Computed values

crystal & symmetry & theory & remark & result & measured \\
\hline
SrVMnP₂ (strontium vanadium manganese phosphide) & I-4m2, no. 119 & r2SCAN & metallic, and in good metals electrons carry most of the heat & K/G 1.74; P-wave velocity V_P 5.05 km/s; sound velocity v_T (shear mode) 2.88 km/s; average sound velocity 3.20 km/s; Debye temperature θ_D 355 K; minimum lattice thermal conductivity κ_min 0.84 W m-1 K-1 & - \\
RbAgHfS3 & P21/m & r²SCAN with spin–orbit coupling & - & spin splitting ΔE_VB 0.00 meV; spin-splitting coefficient α_VB 0.00 eV Å; conduction band spin-splitting energy 0.00 meV; conduction band spin splitting parameter α_c 0.00 eV Å & - \\
AgCrZrS4 & Cm & r2SCAN & - & theoretical E_g (direct) 1.10 eV & - \\
KCrVBr₆ (potassium chromium vanadium bromide) & P-31c, no. 163 & r²SCAN+U+rVV10 & - & K 3p PDOS per atom integrated over occupied states 6.0; occupied K 3p band center relative to the valence band maximum -13.36 eV; Cr 3d PDOS per atom integrated over occupied states 4.5; occupied Cr 3d band center relative to the valence band maximum -3.31 eV; V 3d PDOS per atom integrated over occupied states 3.6; occupied V 3d band center relative to the valence band maximum -0.81 eV & - \\
Sr-Ag-Ga compound SrAg₂Ga & P6₃/mmc, no. 194 & r2SCAN & - & V_zz at the Sr nucleus -4.21 ×10²¹ V/m²; asymmetry parameter of the electric field gradient at Sr 0.00; magnitude of the Sr quadrupole coupling constant 31.1 MHz; maximum strontium nuclear quadrupole resonance (NQR) frequency 5.18 MHz; V_zz at the Ag nucleus 11.1 ×10²¹ V/m²; asymmetry parameter of the electric field gradient at Ag 0.00 & - \\
TlBiCoCl₆ (thallium bismuth cobalt chloride) & P312, no. 149 & r²SCAN+U+rVV10 & - & Co spin moment magnitude (with SOC) 2.68 μB; net spin magnetic moment including spin–orbit interaction 3.00 μB per formula unit & - \\
Ta-Ga compound Ta₆Ga₅ & P6₃/mmc, no. 194 & r2SCAN & - & Re ε_r at 633 nm wavelength 4.0; imaginary part of the dielectric function at 633 nm 23 & - \\
HfTaMo2 & P4/mmm & r2SCAN & - & ΔE_f -0.07 eV per atom & - \\
Hf₆CuP₂ (hafnium copper phosphide) & P-62m, no. 189 & r2SCAN & - & V_zz at the Cu nucleus 0.43 ×10²¹ V/m²; asymmetry parameter of the electric field gradient at Cu 0.00; magnitude of the Cu quadrupole coupling constant 2.30 MHz; maximum copper nuclear quadrupole resonance (NQR) frequency 1.15 MHz; V_zz at the P nucleus 0.02 ×10²¹ V/m² & - \\
CaZn₂O₁₀P₂ & C2/c, no. 15 & r2SCAN & - & shear modulus 17.6 GPa; E 47.5 GPa; Poisson's coefficient ν 0.35; calculated density 3.20 g cm⁻³; bulk modulus 51.0 GPa; universal elastic anisotropy index 1.3 & - \\
C₁₂H₂₄Cl₂CuN₄O₁₈Sr₂ & P-1, no. 2 & r²SCAN+rVV10 & - & elastic stiffness C45 2.1 GPa; elastic stiffness C46 -2.9 GPa; elastic stiffness C56 -0.5 GPa & - \\
Sr₃Al₂ZrO₉ (strontium aluminum zirconium oxide) & P-3m1, no. 164 & r2SCAN & - & average Bader charge of Sr 1.62 e; average Bader charge of Al 2.60 e; average Bader charge of Zr 2.61 e; average Bader charge of O -1.41 e & - \\
Pt-Be compound PtBe₁₂ & I4/mmm, no. 139 & r2SCAN & - & ε″ (interband, 3 eV) 17; ε″ (interband, 5 eV) 11 & - \\
TiAl₃C₃ (titanium aluminum carbide) & P6₃/mmc, no. 194 & r2SCAN & - & average Bader charge of Ti 1.70 e; average Bader charge of Al 2.38 e; average Bader charge of C -2.95 e & - \\
Au-Zn compound Au₂Zn & P6₃/mmc, no. 194 & r2SCAN & - & ε″ (interband, 0.5 eV) 58; ε″ (interband, 0.75 eV) 16; ε″ (interband, 1 eV) 5.9; ε″ (interband, 1.25 eV) 8.9; ε″ (interband, 1.5 eV) 10; ε″ (interband, 2 eV) 8.8 & - \\
CaPm3Mn4O12 & Pm & r²SCAN+U & 4f levels left out & net magnetic moment excluding 4f moments 15.00 μB per formula unit; non-4f contribution to the magnetisation 0.77 T; spin polarization P at E_F (%, excl. 4f moments) 100 & - \\
Sr₂GdUO₆ (strontium gadolinium uranium oxide) & Fm-3m, no. 225 & r²SCAN+U & - & convex hull distance ΔE_hull 138 meV per atom; calculated density 6.68 g cm⁻³ & - \\
KAg3O2 & Ibam & HSE06 & - & theoretical E_g (direct) 1.75 eV; theoretical energy gap including spin-orbit interaction 1.74 eV & - \\
CsGeB₃O₇ & Pna2₁, no. 33 & r2SCAN & - & theoretical E_g (direct) 5.52 eV & band gap 5.76 eV \\
K3Si(NO3)F6 & P63/mmc & r²SCAN with spin–orbit coupling & - & spin splitting ΔE_VB 0.00 meV; spin-splitting coefficient α_VB 0.00 eV Å; conduction band spin-splitting energy 0.00 meV; conduction band spin splitting parameter α_c 0.00 eV Å & - \\
CuCa₂O₂I₂ & I4/mmm, no. 139 & r²SCAN+rVV10 & - & effective mass of conduction electrons within the a–b plane 0.84 m₀ & - \\
La-Ni-Cu compound La₅Ni₂Cu & I4/mcm, no. 140 & r2SCAN & - & Cu 3d PDOS per atom integrated over occupied states 9.7; mean energy of the filled copper 3d states measured from the Fermi level -2.85 eV & - \\
TaCoIrCu & F-43m & r2SCAN & - & ΔE_f -0.26 eV per atom & - \\
Mg2TeSe & R-3m & r2SCAN & - & bulk modulus 57 GPa & - \\